First-principles data

TiO2, (100) film, about 12 Å thick, with S for the outermost O by PW91 => ionization energy 6.9 eV
rhombohedral elemental antimony, neutral monovacancy ($\mathrm{Vac_{Sb}}$), vs. pure elements, 32 atoms/cell by DFT-PBE => formation energy 1.4 eV; vs measured: Sb (rhombohedral, R-3m): vacancy formation energy = 1.4 eV
zirconium sulfocarbide MAX phase by DFT-r2SCAN => density of states within about 0.4 eV of the Fermi level 0.209 states/eV per atom
ordered Hf$_{0.5}$Zr$_{0.5}$C (space group Pmmn), neutral Zr vacancy defect ($\mathrm{Vac_{Zr}}$), 32 atoms per supercell by DFT-PBEsol => mean outward shift of the defect site's first shell of neighbours 0.091 Å, largest shift of a host atom 0.097 Å
ordered GaTe$_{0.5}$Se$_{0.5}$ (space group P3m1), neutral Ga self-interstitial ($\mathrm{Ga_{i}}$), vs. pure elements, 48 atoms/cell by PBE+D3(BJ) => formation energy 1.3 eV
KCaCO3F (space group P-6m2), (11-20) surface, 12.9 Å film by vdW-DF-cx => surface energy 0.6 J/m2
Au$_2$CdInSn (space group P-6m2) by SevenNet-l3i5 (machine-learned potential) => formation energy -0.2 eV/atom
ordered Cd$_{0.5}$Hg$_{0.5}$S$_{0.5}$Se$_{0.5}$ (space group P3m1) by DFT-PBE (remark: doubtful) => elastic constant C44 12.49 GPa, Poisson's ratio (Hill average) 0.363, longitudinal speed of sound in a polycrystal 3.258 km/s, transverse speed of sound in a polycrystal 1.513 km/s, elastic Debye temperature 166.4 K